Computed values

[PBEsol + Boltzmann transport with a constant mean free path] Lu3SnC [Pm-3m], r2SCAN structure (remark: the same calculation in r2SCAN missed its lab check): Hall carrier density at 295 K from the absolute value of the average Hall coefficient = 0.920 ×10²² cm⁻³, μ_Hall/ℓ (T = 295 K, MFP ℓ in nm) = 3.30 cm² V⁻¹ s⁻¹
[LAK + Boltzmann transport with a constant mean free path] Lu3TlC [Pm-3m], r2SCAN structure (remark: the same calculation in r2SCAN missed its lab check; its Fermi surface is small, so slight doping could change this greatly): Hall carrier density at 295 K from the absolute value of the average Hall coefficient = 0.0414 ×10²² cm⁻³, μ_Hall/ℓ (T = 295 K, MFP ℓ in nm) = 8.47 cm² V⁻¹ s⁻¹
[PBEsol + Boltzmann transport with a constant mean free path] ZrSi2-type hafnium digermanide, r2SCAN structure, axes c < a < b (remark: the same calculation in r2SCAN missed its lab check; so anisotropic that a polycrystal's value can lie far from the mean): Hall carrier density at 295 K from the absolute value of the average Hall coefficient = 0.354 ×10²² cm⁻³, μ_Hall/ℓ (T = 295 K, MFP ℓ in nm) = 8.16 cm² V⁻¹ s⁻¹
[HSE06 + Boltzmann transport with a constant mean free path] Li2Pt [P6/mmm], r2SCAN structure (remark: the same calculation in r2SCAN missed its lab check; the lattice has imaginary phonons at 295 K in one or more functionals; so anisotropic that a polycrystal's value can lie far from the mean): Hall carrier density at 295 K from the absolute value of the average Hall coefficient = 2.44 ×10²² cm⁻³, μ_Hall/ℓ (T = 295 K, MFP ℓ in nm) = 1.92 cm² V⁻¹ s⁻¹
[r2SCAN + Boltzmann transport with a constant mean free path] YCo2B2 [I4/mmm], r2SCAN structure (remark: this method missed its lab check): Hall carrier density at 295 K from the absolute value of the average Hall coefficient = 2.82 ×10²² cm⁻³, μ_Hall/ℓ (T = 295 K, MFP ℓ in nm) = 1.54 cm² V⁻¹ s⁻¹
[r2SCAN + Boltzmann transport with a constant mean free path] 1T'-tantalum(IV) telluride, r2SCAN structure, axes b < c < a (remark: this method missed its lab check; without dispersion, so weakly bound layers or chains may lie too far apart; the bands' parts of the mean Hall coefficient nearly cancel, so unequal scattering could change even its sign; so anisotropic that a polycrystal's value can lie far from the mean): Hall carrier density at 295 K from the absolute value of the average Hall coefficient = 1.23 ×10²² cm⁻³, μ_Hall/ℓ (T = 295 K, MFP ℓ in nm) = 1.28 cm² V⁻¹ s⁻¹
[HSE06 + Boltzmann transport with a constant mean free path] Ca2InN [Cmcm], r2SCAN structure, axes a < c < b (remark: the same calculation in r2SCAN missed its lab check; so anisotropic that a polycrystal's value can lie far from the mean; numerically unsure, as it hardly conducts in one direction): Hall carrier density at 295 K from the absolute value of the average Hall coefficient = 0.354 ×10²² cm⁻³
[r2SCAN + spin-orbit coupling + Boltzmann transport with a constant mean free path] ZrAu4 [Pnma], r2SCAN structure, axes b < a < c (remark: the same calculation in r2SCAN missed its lab check): Hall carrier density at 295 K from the absolute value of the average Hall coefficient = 2.87 ×10²² cm⁻³, μ_Hall/ℓ (T = 295 K, MFP ℓ in nm) = 0.965 cm² V⁻¹ s⁻¹
[PBEsol + Boltzmann transport with a constant mean free path] A15 Mo3Ga, r2SCAN structure (remark: the same calculation in r2SCAN missed its lab check): Hall carrier density at 295 K from the absolute value of the average Hall coefficient = 2.94 ×10²² cm⁻³, μ_Hall/ℓ (T = 295 K, MFP ℓ in nm) = 1.58 cm² V⁻¹ s⁻¹
[PBEsol + Boltzmann transport with a constant mean free path] Zr5Sb3As [P6_3/mcm], r2SCAN structure (remark: the same calculation in r2SCAN missed its lab check): Hall carrier density at 295 K from the absolute value of the average Hall coefficient = 2.02 ×10²² cm⁻³, μ_Hall/ℓ (T = 295 K, MFP ℓ in nm) = 1.68 cm² V⁻¹ s⁻¹
[r2SCAN + spin-orbit coupling + Boltzmann transport with a constant mean free path] CaPdSi [P2_1/c], r2SCAN structure, axes b < a < c (remark: the same calculation in r2SCAN missed its lab check): Hall carrier density at 295 K from the absolute value of the average Hall coefficient = 7.93 ×10²² cm⁻³, μ_Hall/ℓ (T = 295 K, MFP ℓ in nm) = 0.294 cm² V⁻¹ s⁻¹
[r2SCAN + Boltzmann transport with a constant mean free path] BaTaSe3 [P6_3/mmc], r2SCAN structure (remark: this method missed its lab check; without dispersion, so weakly bound layers or chains may lie too far apart; so anisotropic that a polycrystal's value can lie far from the mean): Hall carrier density at 295 K from the absolute value of the average Hall coefficient = 0.238 ×10²² cm⁻³, μ_Hall/ℓ (T = 295 K, MFP ℓ in nm) = 5.28 cm² V⁻¹ s⁻¹
[r2SCAN + spin-orbit coupling + Boltzmann transport with a constant mean free path] Pt2CuIn [P4/mmm], r2SCAN structure (remark: the same calculation in r2SCAN missed its lab check): Hall carrier density at 295 K from the absolute value of the average Hall coefficient = 1.76 ×10²² cm⁻³, μ_Hall/ℓ (T = 295 K, MFP ℓ in nm) = 2.24 cm² V⁻¹ s⁻¹
[HSE06 + Boltzmann transport with a constant mean free path] Th3P4-type La3Te4, r2SCAN structure (remark: the same calculation in r2SCAN missed its lab check; without dispersion, so weakly bound layers or chains may lie too far apart): Hall carrier density at 295 K from the absolute value of the average Hall coefficient = 0.440 ×10²² cm⁻³, μ_Hall/ℓ (T = 295 K, MFP ℓ in nm) = 4.89 cm² V⁻¹ s⁻¹
[r2SCAN + Boltzmann transport with a constant mean free path] LaPt2Ge2 [P2_1/c], r2SCAN structure, axes b < c < a (remark: this method missed its lab check; the bands' parts of the mean Hall coefficient nearly cancel, so unequal scattering could change even its sign; so anisotropic that a polycrystal's value can lie far from the mean): Hall carrier density at 295 K from the absolute value of the average Hall coefficient = 7.35 ×10²² cm⁻³, μ_Hall/ℓ (T = 295 K, MFP ℓ in nm) = 0.406 cm² V⁻¹ s⁻¹
[r2SCAN + Boltzmann transport with a constant mean free path] RhZn13 [C2/m], r2SCAN structure, axes c < b < a (remark: this method missed its lab check; the bands' parts of the mean Hall coefficient nearly cancel, so unequal scattering could change even its sign): Hall carrier density at 295 K from the absolute value of the average Hall coefficient = 6.14 ×10²² cm⁻³, μ_Hall/ℓ (T = 295 K, MFP ℓ in nm) = 0.655 cm² V⁻¹ s⁻¹
[r2SCAN + Boltzmann transport with a constant mean free path] A15 Nb3Si [Pm-3n], r2SCAN structure (remark: this method missed its lab check; the lattice has imaginary phonons at 295 K in one or more functionals): Hall carrier density at 295 K from the absolute value of the average Hall coefficient = 3.77 ×10²² cm⁻³, μ_Hall/ℓ (T = 295 K, MFP ℓ in nm) = 1.77 cm² V⁻¹ s⁻¹
[r2SCAN + Boltzmann transport with a constant mean free path] LaPd2In [P6_3/mmc], r2SCAN structure (remark: this method missed its lab check): Hall carrier density at 295 K from the absolute value of the average Hall coefficient = 2.41 ×10²² cm⁻³, μ_Hall/ℓ (T = 295 K, MFP ℓ in nm) = 1.83 cm² V⁻¹ s⁻¹
[r2SCAN + Boltzmann transport with a constant mean free path] Ta3S2 [Aem2], r2SCAN structure, axes c < a < b (remark: this method missed its lab check; its Fermi surface is small, so slight doping could change this greatly; the bands' parts of the mean Hall coefficient nearly cancel, so unequal scattering could change even its sign; so anisotropic that a polycrystal's value can lie far from the mean): Hall carrier density at 295 K from the absolute value of the average Hall coefficient = 0.112 ×10²² cm⁻³, μ_Hall/ℓ (T = 295 K, MFP ℓ in nm) = 1.97 cm² V⁻¹ s⁻¹
[LAK + Boltzmann transport with a constant mean free path] NaCu4S4 [P-3m1], r2SCAN structure (remark: the same calculation in r2SCAN missed its lab check; so anisotropic that a polycrystal's value can lie far from the mean; numerically unsure, as it hardly conducts in one direction): Hall carrier density at 295 K from the absolute value of the average Hall coefficient = 0.793 ×10²² cm⁻³
[r2SCAN + Boltzmann transport with a constant mean free path] beta-NbPd3 [Pmmn], r2SCAN structure, axes c < a < b (remark: this method missed its lab check; the bands' parts of the mean Hall coefficient nearly cancel, so unequal scattering could change even its sign; so anisotropic that a polycrystal's value can lie far from the mean): Hall carrier density at 295 K from the absolute value of the average Hall coefficient = 4.17 ×10²² cm⁻³, μ_Hall/ℓ (T = 295 K, MFP ℓ in nm) = 0.749 cm² V⁻¹ s⁻¹
[r2SCAN + spin-orbit coupling + Boltzmann transport with a constant mean free path] CuAu-type NaBi, r2SCAN structure (remark: the same calculation in r2SCAN missed its lab check; without dispersion, so weakly bound layers or chains may lie too far apart; the lattice has imaginary phonons at 295 K in one or more functionals; so anisotropic that a polycrystal's value can lie far from the mean): Hall carrier density at 295 K from the absolute value of the average Hall coefficient = 2.59 ×10²² cm⁻³, μ_Hall/ℓ (T = 295 K, MFP ℓ in nm) = 1.40 cm² V⁻¹ s⁻¹
[r2SCAN + spin-orbit coupling + Boltzmann transport with a constant mean free path] LuPtSn [P-62m], r2SCAN structure (remark: the same calculation in r2SCAN missed its lab check; so anisotropic that a polycrystal's value can lie far from the mean): Hall carrier density at 295 K from the absolute value of the average Hall coefficient = 0.494 ×10²² cm⁻³, μ_Hall/ℓ (T = 295 K, MFP ℓ in nm) = 4.67 cm² V⁻¹ s⁻¹
[r2SCAN + Boltzmann transport with a constant mean free path] NbReSi [P-62m], r2SCAN structure (remark: this method missed its lab check; the bands' parts of the mean Hall coefficient nearly cancel, so unequal scattering could change even its sign; so anisotropic that a polycrystal's value can lie far from the mean): Hall carrier density at 295 K from the absolute value of the average Hall coefficient = 14.8 ×10²² cm⁻³, μ_Hall/ℓ (T = 295 K, MFP ℓ in nm) = 0.233 cm² V⁻¹ s⁻¹
[PBEsol + Boltzmann transport with a constant mean free path] Pd8In2Se [P4/mmm], r2SCAN structure (remark: the same calculation in r2SCAN missed its lab check): Hall carrier density at 295 K from the absolute value of the average Hall coefficient = 0.935 ×10²² cm⁻³, μ_Hall/ℓ (T = 295 K, MFP ℓ in nm) = 2.14 cm² V⁻¹ s⁻¹
[r2SCAN + spin-orbit coupling + Boltzmann transport with a constant mean free path] δ-hafnium(III) nitride, r2SCAN structure (remark: the same calculation in r2SCAN missed its lab check): Hall carrier density at 295 K from the absolute value of the average Hall coefficient = 5.57 ×10²² cm⁻³, μ_Hall/ℓ (T = 295 K, MFP ℓ in nm) = 1.66 cm² V⁻¹ s⁻¹
[r2SCAN + Boltzmann transport with a constant mean free path] monoclinic Nb6C5 [C2/m], r2SCAN structure, axes c < a < b (remark: this method missed its lab check; the bands' parts of the mean Hall coefficient nearly cancel, so unequal scattering could change even its sign): Hall carrier density at 295 K from the absolute value of the average Hall coefficient = 2.25 ×10²² cm⁻³, μ_Hall/ℓ (T = 295 K, MFP ℓ in nm) = 1.70 cm² V⁻¹ s⁻¹
[r2SCAN + spin-orbit coupling + Boltzmann transport with a constant mean free path] La3Pd4Si4 [Immm], r2SCAN structure, axes a < b < c (remark: the same calculation in r2SCAN missed its lab check; so anisotropic that a polycrystal's value can lie far from the mean): Hall carrier density at 295 K from the absolute value of the average Hall coefficient = 4.73 ×10²² cm⁻³, μ_Hall/ℓ (T = 295 K, MFP ℓ in nm) = 0.773 cm² V⁻¹ s⁻¹
[r2SCAN + spin-orbit coupling + Boltzmann transport with a constant mean free path] LaRu2Al2B [P4/mmm], r2SCAN structure (remark: the same calculation in r2SCAN missed its lab check): Hall carrier density at 295 K from the absolute value of the average Hall coefficient = 0.980 ×10²² cm⁻³, μ_Hall/ℓ (T = 295 K, MFP ℓ in nm) = 2.61 cm² V⁻¹ s⁻¹
[r2SCAN + spin-orbit coupling + Boltzmann transport with a constant mean free path] Zr2PdSb3 [P-4m2], r2SCAN structure (remark: the same calculation in r2SCAN missed its lab check; so anisotropic that a polycrystal's value can lie far from the mean): Hall carrier density at 295 K from the absolute value of the average Hall coefficient = 1.65 ×10²² cm⁻³, μ_Hall/ℓ (T = 295 K, MFP ℓ in nm) = 1.82 cm² V⁻¹ s⁻¹
[r2SCAN + Boltzmann transport with a constant mean free path] fcc copper, r2SCAN structure (remark: this method missed its lab check): Hall carrier density at 295 K from the absolute value of the average Hall coefficient = 17.5 ×10²² cm⁻³, μ_Hall/ℓ (T = 295 K, MFP ℓ in nm) = 0.544 cm² V⁻¹ s⁻¹
[r2SCAN + Boltzmann transport with a constant mean free path] SrCu2Ge2 [I4/mmm], r2SCAN structure (remark: this method missed its lab check; the bands' parts of the mean Hall coefficient nearly cancel, so unequal scattering could change even its sign): Hall carrier density at 295 K from the absolute value of the average Hall coefficient = 9.90 ×10²² cm⁻³, μ_Hall/ℓ (T = 295 K, MFP ℓ in nm) = 0.485 cm² V⁻¹ s⁻¹